rock-salt NaF (space group Fm-3m) by PBE0 => TO phonon at Γ 239 cm⁻¹; vs expt.: zone-centre TO phonon 247 cm⁻¹ (infrared absorption)
filled skutterudite CeRu4P12 by r2SCAN => lattice constant a 8.065 Å; vs expt.: a = 8.038 Å (filled skutterudite)